Calculated properties

Pt4 Sb3 Sc4 Te1(110) surface (P-43m) | r²SCAN | surface energy 1.03 J/m2
Sb5 Te4 (P-3m1) | vdW-DF-cx | density 6.65 g/cm³ | energy above competing phases 42 meV/atom | states at Fermi level 0.47 per eV per atom
lithium metavanadate (LiVO3) (P21/c), (012) surface plane | r²SCAN (remark: perhaps lowered by a distortion) | surface energy 0.47 J/m2
Al1 N2 O4 Si2 Y1 (C2/c) | r²SCAN | net moment 0.00 μB/atom